DFT results

## Sb-doped Cu (dilute limit, 230 °C)
PBEsol barriers and modes in the five-frequency model results
log10 impurity diffusivity [cm^2/s]: -19.24

## Cd in the Ag matrix at −1.5 GPa and a temperature of 750 °C
PBEsol barriers and modes in the five-frequency model results
remark: positive pressure is hydrostatic tension
log10 impurity diffusivity [cm^2/s]: -10.95